Simulation summary

1. SrCaNi<sub>8</sub>Sn<sub>4</sub> [I422, #97]: SevenNet-0 (machine-learned potential) formation energy -0.3 eV per atom
2. La2STeH2 [P-3m1], +3% uniaxial strain along [1-100]: DFT (r2SCAN) volume 21 Å³ per atom